First-principles data

At the PBEsol level, cadmoselite (cadmium selenide) (remark: doubtful) shows an α_c at room temperature of 2.509 ppm/K. Experimentally, it has a linear thermal expansion coefficient of 2.45 10⁻⁶/K (wurtzite, along c, 300 K).